Within HSE06, an Ir substitutional on Te in paratellurite (TeO₂) (remark: this charge state isn't settled) is found to have a shortest Ir–O bond length, q = +3 of 1.76 Å and a distance of the Ir atom from the lattice site, charge +3 of 0.37 Å.
Within ωB97M-V/SMD//B3LYP-D4, the second activated complex formed when an aqueous OH⁻ ion cleaves the germanium–oxygen bond of the GeO₂ model compound Ge(OGeH₃)(OH)₂-OGeH₃ (3 further explicit waters, etchant at 1 mol/L, associative path; at this point: Ge-O breaks) is found to have a WBI of the Ge–O bond to the leaving group of 0.15, an IAO charge on the central Ge atom of 1.72 e and an IAO atomic charge on the departing O atom of -0.96 e.
Within PBE0-D3(BJ)/SMD//B3LYP-D4 with no outer waters, the exchange reaction C₂H₄O₂ + [Sb(OH)₆]⁻ ⇌ H₂O + [Sb(C₂H₃O₂)(OH)₅]⁻ in aq. solution (ligand, in any protonation state: acetate) (remark: not checked against measurements, and ωB97M-V/SMD's mean absolute error on binding constants is 9.3 log units) is found to have a common logarithm of the reaction equilibrium constant at 25 °C of 1.0.
Within ωB97X-D3(BJ), the activated complex through which Co(CH₂CHCH₂)(CO)₃ and SiCl₄ exchange ligands in the gas phase to form CoCl(CO)₃ and SiCl₃CH₂CHCH₂ (triplet channel, reaction step 1 of 2) is found to have a Si–C distance (bond formed in the reaction) of 2.62 Å and a Mayer bond order of the Si–C bond formed in the reaction of 0.33.
Within optB88-vdW//rev-vdW-DF2, CH₃CH₂O on the (110) surface of molybdenum precovered with 5.3 iodine atoms per nm² (supercell area of 1.12 nm²) (remark: the same calculation in rev-vdW-DF2 missed its lab check on clean surfaces; the layer rearranges into a higher form than its reference, and a lower one may exist) is found to have a ΔE_form with CH₄, H₂O and H₂ gases as the energy reference of 0.36 eV and a ΔΔE_ads vs. clean surface (positive = weaker binding) of 0.63 eV.
A C atom (bonded to N and 3 C) of intact adsorbed Ta(NtBu)(NEt2)3 on clean Si(100)-p(2×2) with buckled dimers (adsorbate coverage of 0.42 per nm²) was studied in r2SCAN ΔSCF on r2SCAN+rVV10 geometries (remark: not checked against measurements; at best metastable, as a reacted form is lower), where its core-level C 1s binding-energy shift (relative to C bonded to N and 3 C in gaseous Ta(NtBu)(NEt2)3) equals 0.48 eV, its initial-state part of the C 1s shift (relative to C bonded to N and 3 C in gaseous Ta(NtBu)(NEt2)3) equals 1.66 eV and its final-state (screening) part of the C 1s shift (relative to C bonded to N and 3 C in gaseous Ta(NtBu)(NEt2)3) equals -1.18 eV.
The reaction Cl* + H* → HCl(g) (recombinative desorption) at the two atoms of the upper terrace's last dimer (Si-Cl and Ge-H) on otherwise H-covered Si(001)-2×1 with rebonded SB steps (4.73 nm² cell) was studied in RPBE//r2SCAN+rVV10 (remark: r2SCAN+rVV10 missed its lab check on barriers; no saddle was found), where its activation energy equals 2.05 eV.
Within r²SCAN, an excess oxygen atom in a-MoN (individual cell, minimum-energy site, local environment: Mo at 2.11, 2.12, 2.12, 2.15 Å) (remark: a most stable site has a host atom moved to another place, and a lower one may have been missed; a learned potential made the glass) is found to have a net Bader charge of the oxygen atom of -1.19 e, an approximate partial atomic volume of oxygen of 1.6 Å3 and a maximum host-atom displacement (N atom) of 3.52 Å.